r²SCAN+rVV10 shifted to the HSE06 gap gives Cs2TiTeSe2 in Cmcm a refractive index n_a at 589 nm of 2.51, an index of refraction along b at a wavelength of 589 nm of 2.94 and a real part of the refractive index for E ∥ c at 589 nm of 2.24. r²SCAN+rVV10 shifted to the HSE06 gap gives Tl3PrY2Te6 in C2/m an index of refraction along b at a wavelength of 589 nm of 3.50, a refractive index n_a at 589 nm of 3.50 and a refractive index along c* at a wavelength of 589 nm of 3.55. r²SCAN+U+rVV10 predicts that monoclinic VCuKBr5 in C2/c has a CBM effective mass of 2.90 m0. r2SCAN meta-GGA predicts that tetragonal PtZr5 in P4/mmm has a density of electronic states at ε_F of 1.09 per eV per atom.